With DFT (PBEsol), we obtain for a neutral Si antisite on the W site in C11b tungsten disilicide ((001)-oriented, in-plane biaxial strain of -3.6%, supercell size 27 atoms) a mean outward shift of the defect site's first shell of neighbours of 0.017 Å and a largest shift of a host atom of 0.022 Å. Calculations on the neutral Se vacancy in ordered CdS$_{0.5}$Se$_{0.5}$ (R3m) (28-atom simulation cell) with DFT (PBE) yield a mean outward shift of the defect site's first shell of neighbours of -0.310 Å and a largest shift of a host atom of 0.637 Å. With DFT (PBE), we obtain for the neutral Ce vacancy in CeAgZnAs$_2$ (cerium silver zinc arsenide) (P3m1) (30-atom simulation cell) a mean outward shift of the defect site's first shell of neighbours of -0.020 Å and a largest shift of a host atom of 0.122 Å. With PBE+D3(BJ), we obtain for the neutral W vacancy in ordered W$_{0.5}$Mo$_{0.5}$O$_2$ (P-6m2) (24-atom simulation cell) a mean outward shift of the defect site's first shell of neighbours of 0.070 Å and a largest shift of a host atom of 0.121 Å. Calculations on a neutral Zr antisite on the Pb site (4-fold site) in Pb$_3$ZrTi$_2$O$_9$ (lead zirconium titanium oxide) (Pm) (30-atom simulation cell) with DFT (PBEsol) yield a mean outward shift of the defect site's first shell of neighbours of 0.035 Å and a largest shift of a host atom of 0.846 Å. Calculations on a neutral Al antisite on the Te site (next to 3 Al and 3 Ge) in Ge$_2$SbAlTe$_5$ (P3m1) (36-atom simulation cell) with rev-vdW-DF2 yield a mean outward shift of the defect site's first shell of neighbours of -0.129 Å and a largest shift of a host atom of 0.215 Å. With r2SCAN meta-GGA, we obtain for a neutral In-on-Sc antisite (site 2 of 3) in In4GaSc3N8 (P3m1) (48-atom cell) a mean outward shift of the defect site's first shell of neighbours of 0.065 Å and a largest shift of a host atom of 0.130 Å. With DFT (PBE), we obtain for a neutral In vacancy in Li2LuIn (Fm-3m) (32-atom cell) a mean outward shift of the defect site's first shell of neighbours of -0.032 Å and a largest shift of a host atom of 0.111 Å. Calculations on a neutral O vacancy (next to 3 Ir) in IrPtO4 (P-3m1) (24-atom cell) with PBE+D3(BJ) yield a mean outward shift of the defect site's first shell of neighbours of -0.143 Å and a largest shift of a host atom of 0.143 Å. Calculations on the neutral Ti vacancy (next to 6 N) in Ti$_2$Zr$_2$CN$_3$ (R3m) (32-atom simulation cell) with r2SCAN meta-GGA yield a mean outward shift of the defect site's first shell of neighbours of 0.115 Å and a largest shift of a host atom of 0.125 Å. Calculations on a neutral Sb antisite on the Al site (site 1 of 2) in ordered Ga$_{0.2}$Al$_{0.8}$Sb (Imm2) (30-atom simulation cell) with r2SCAN meta-GGA yield a mean outward shift of the defect site's first shell of neighbours of 0.268 Å and a largest shift of a host atom of 0.331 Å. Calculations on a neutral N vacancy (next to 1 Ge and 2 Si) in GeSi5N8 (I-4) (28-atom cell) with DFT (PBE) yield a mean outward shift of the defect site's first shell of neighbours of -0.084 Å and a largest shift of a host atom of 0.342 Å. With rev-vdW-DF2, we obtain for a neutral Mo antisite on the S site (site 1 of 3) in Mo$_4$S$_3$Se$_4$Te (P3m1) (36-atom simulation cell) a mean outward shift of the defect site's first shell of neighbours of -0.234 Å and a largest shift of a host atom of 0.324 Å. With rev-vdW-DF2, we obtain for a neutral Mo antisite on the Se site in MoSSe (P-6m2) (24-atom simulation cell) a mean outward shift of the defect site's first shell of neighbours of -0.065 Å and a largest shift of a host atom of 0.071 Å. With DFT (PBE), we obtain for a neutral Mo antisite on the Ta site in TaMo$_3$N$_4$ (tantalum molybdenum nitride) (P-3m1) (32-atom simulation cell) a mean outward shift of the defect site's first shell of neighbours of -0.005 Å and a largest shift of a host atom of 0.015 Å. With DFT (PBE), we obtain for the neutral Fe vacancy (next to 4 B, 4 Co and 7 Fe) in Fe$_3$CoB$_2$ (iron cobalt boride) (Fmm2) (36-atom simulation cell) a mean outward shift of the defect site's first shell of neighbours of -0.039 Å and a largest shift of a host atom of 0.150 Å. With DFT (PBEsol), we obtain for a neutral Zr antisite on the W site in ZrWC$_2$ (zirconium tungsten carbide) (R-3m) (28-atom simulation cell) a mean outward shift of the defect site's first shell of neighbours of 0.058 Å and a largest shift of a host atom of 0.062 Å. With DFT (PBEsol), we obtain for the neutral Si vacancy in ordered Ge$_{0.75}$Si$_{0.25}$ (P3m1) (36-atom simulation cell) a mean outward shift of the defect site's first shell of neighbours of -0.257 Å and a largest shift of a host atom of 0.529 Å. With rev-vdW-DF2, we obtain for a neutral Te-on-Mo antisite in WMoTe4 (Pmma) (24-atom cell) a mean outward shift of the defect site's first shell of neighbours of 0.316 Å and a largest shift of a host atom of 0.483 Å. With DFT (PBE), we obtain for a neutral Mo-on-Al antisite in Mo6AlSi (Pm-3) (32-atom cell) a mean outward shift of the defect site's first shell of neighbours of 0.015 Å and a largest shift of a host atom of 0.018 Å. Calculations on a neutral Bi antisite on the Te site (6-fold site) in bismuth telluride (R-3m) (35-atom simulation cell) with PBE+D3(BJ) yield a mean outward shift of the defect site's first shell of neighbours of -0.015 Å and a largest shift of a host atom of 0.052 Å. With DFT (PBE), we obtain for the neutral Sc vacancy (site 2 of 2) in Sc$_2$TaNbO$_8$ (scandium tantalum niobium oxide) (P2) (24-atom simulation cell) a mean outward shift of the defect site's first shell of neighbours of 0.146 Å and a largest shift of a host atom of 0.279 Å. With r2SCAN meta-GGA, we obtain for the neutral O vacancy (next to 2 Al and 1 Sc) in ScAl$_3$O$_6$ (scandium aluminum oxide) (Cm) (30-atom simulation cell) a mean outward shift of the defect site's first shell of neighbours of -0.023 Å and a largest shift of a host atom of 0.130 Å. Calculations on a neutral O vacancy (next to 1 H) in KH2PO3S (Cm) (32-atom cell) with r2SCAN meta-GGA yield a mean outward shift of the defect site's first shell of neighbours of -0.970 Å and a largest shift of a host atom of 0.995 Å.